Q: What does B3LYP-D4/C-PCM give for the intermediate for In-N bond breaking in aqueous H3PO4 etching of InN (cluster model InCl2(H2O)-NH2) (3 further explicit waters, etchant at 1 mol/L, a path on which the metal first binds the new group; at this point: with the bond whole and a new group other than water on the metal)?
A: The length of the In–N bond to the leaving group is 2.255 Å.

Task: estimate the B3LYP-D4/C-PCM result for the transition state in the aqueous cleavage of the In-N bond of In(OH)2(H2O)-NHIn(OH)2(H2O) (a cluster model of InN) by acid hydrolysis with H3O⁺ (3 further explicit waters, etchant at 1 mol/L, hydrolysis; at this point: In-N breaks and 2 H transfers).
Answer: length of the In–N bond to the leaving group 3.014 Å and magnitude of the imaginary wavenumber 150 cm-1